Q: What does r2SCAN give for bcc Sn in Im-3m?
A: The CIELAB lightness L* is 95, the a* coordinate in CIELAB color space is -1, the CIELAB yellow-blue coordinate b* is -2 and the CIE 1976 a,b chroma is 2.

Task: estimate the r2SCAN result for La2Pd2Pt6P in Amm2.
Answer: CIELAB lightness L* 80, a* coordinate in CIELAB color space 1, CIELAB yellow-blue coordinate b* 4 and CIE 1976 a,b chroma 4

Task: estimate the r2SCAN result for tetragonal Hf4Ru5Ga in No. 123.
Answer: CIELAB lightness L* 75, a* coordinate in CIELAB color space 1, CIELAB yellow-blue coordinate b* 1 and CIE 1976 a,b chroma 1

Task: estimate the r2SCAN result for Zn8Si in I4/mmm.
Answer: CIELAB lightness L* 93, a* coordinate in CIELAB color space 2, CIELAB yellow-blue coordinate b* 4 and CIE 1976 a,b chroma 4